Simulation summary

We ran LAK on F on N's site in a stack of monoclinic HfO2(010) between TiN(001) electrodes with 3.7 more O per nm² (in the electrode's outer plane at interface 1, at a site bonded to 5 Ti, 9.4×10¹³ per cm²) (remark: one site in one model) and found that its q_B(F), the net Bader charge is -0.87 e.
When a fluorine atom occupying a nitrogen lattice site (FN) in sinoite (Si2ON2) is calculated with r2SCAN, the Bader charge of the F atom in charge state +2 is -0.92 e, the Bader charge of the F atom in charge state 0 is -0.91 e, the Bader charge of the F atom in charge state -1 is -0.90 e and the Bader charge of the F atom in charge state -2 is -0.88 e.
When a fluorine atom occupying an oxygen lattice site (FO) in ZnInGaO4 in R3m, no. 160 (lattice site of multiplicity 3 and Wyckoff letter a, bonded to 1 Ga and 3 Zn, bond lengths averaging 1.98 Å) is calculated with r2SCAN, the Bader charge of the F atom in charge state +1 is -0.80 e.
When the fluorine interstitial (F_{i}) in monoclinic ZrO2 in P2_1/c, no. 14 is calculated with r2SCAN, the Bader charge of the F atom in charge state -1 is -0.80 e.
When the fluorine interstitial (F_{i}) in monoclinic HfO2 is calculated with r2SCAN, the Bader charge of the F atom in charge state -1 is -0.80 e.
When the fluorine interstitial (F_{i}) in rutile SnO2 is calculated with r2SCAN (remark: the guest may have taken a host atom's site; this charge state isn't settled), the Bader charge of the F atom in charge state +2 is -0.78 e.
When interstitial F in In3AlAs4 in P-43m (an ordered alloy) is calculated with r2SCAN+rVV10, the Bader charge of the F atom in charge state +1 is -0.87 e and the Bader charge of the F atom in charge state -1 is -0.94 e.
We ran r2SCAN on F on Ge's site in diamond-cubic Ge in Fd-3m and found that its Bader charge of the F atom in charge state 0 is -0.79 e, its Bader charge of the F atom in charge state -1 is -0.80 e and its Bader charge of the F atom in charge state -3 is -0.79 e.
We ran HSE06 on F_i in a supercell of m-HfO2(001) between Ti3AlC(001) electrode slabs (within the electrode, d = 4.1 Å from interface 1, 7.5×10¹³ cm^-2) (remark: one site in one model; run without spin) and found that its q_B(F), the net Bader charge is -1.02 e.
When the fluorine interstitial (F_{i}) in tungstenite (WS2) in P6_3/mmc, no. 194 is calculated with r2SCAN+rVV10, the Bader charge of the F atom in charge state -1 is -0.72 e.
When the fluorine interstitial (F_{i}) in tetragonal PbTiO3 in P4mm, no. 99 is calculated with r2SCAN (remark: the guest may have taken a host atom's site), the Bader charge of the F atom in charge state +1 is -0.77 e.
When a fluorine atom occupying a sulfur lattice site (FS) in 1T-HfS2 in P-3m1, no. 164 is calculated with r2SCAN+rVV10, the Bader charge of the F atom in charge state +1 is -0.82 e.